Crystal; Symmetry; Case; Theory; Remark; Average Fermi velocity [10⁵ m/s]
P; R-3m; -; DFT-LDA; doubtful; 6.110
Ba2IrAu; R3m; -; M06-SX; -; 4.450
monoclinic AlMg; C2/m; lattice parameters set to MgGa values; TPSS; doubtful; 10.39
B2 MnPd; Pm-3m; -3% biaxial strain in the (111) plane, other dimensions held; r2SCAN meta-GGA; "not the ground state; doubtful"; 5.672